DFT results

bulk AlF3 [R-3c], etch reaction AlF3(s) + H(Me2amd)(g) → AlF2(Me2amd)(g) + HF(g) (Me2amd = N,N'-dimethylacetamidinate) / r2SCAN+rVV10 / overall reaction energy per removed atom: 3.02 eV
GaF3(01-12) at its sixfold site, reaction Ga* + 3 F* + 3 CH4(g) → Ga vacancy + Ga(CH3)3(g) + 3 HF(g) at a top Ga atom (originally bonded to 6 F), 2.01 nm² cell / RPBE//r2SCAN+rVV10 (remark: r2SCAN+rVV10 missed its lab check on which materials etch) / overall reaction energy per removed atom: 4.93 eV